Simulation summary

| Compound | System | Theory | Remark | Vacuum level shift ΔE_vac on coating, excluding band bending [eV] |
|---|---|---|---|---|
| bare (001)-oriented monoclinic HfO2 surface | ordered monolayer of the thiol C12H23F3S (R-SH → RS* + H*, R = 12,12,12-trifluorododecyl, H* on a surface anion), Γ = 2.53 molecules nm⁻², 2/cell | rev-vdW-DF2 | this kind of calculation missed its lab check; such changes were mostly too negative; includes a rearrangement of the surface | -0.30 |